Calculated properties

[SnCl2(H2O)2] in water, sawhorse structure, 2S + 1 = 1 | B3LYP-D4/C-PCM with 12 explicit outer waters | average bond distance r(Sn–Cl): 2.579 Å | average Sn–OH₂ bond length: 2.583 Å | number of H-bonds donated to outer-shell waters: 4 | number of HOH···solute hydrogen bonds from the outer waters: 5